rev-vdW-DF2 gives CaYSbS in No. 123 a cell volume per atom of 26.9 Å3/atom. PET-MAD-S 1.6 (machine-learned potential) gives Cd$_{4}$S$_{3}$Te in No. 156 a cell volume per atom of 27.5 Å3/atom.